First-principles data

With DFT (PBEsol), we obtain for the (110) surface of Mn$_2$CoZn in F$\bar{4}$3m, cubic (d$_{slab}$ = 6.0 Å) (remark: doubtful) a calculated band gap E$_g$ of 0.00 eV.
With DD-RSH-CAM, we obtain for Mg$_2$TiSiN$_4$ in Pmn2$_1$, orthorhombic a calculated band gap E$_g$ of 4.80 eV.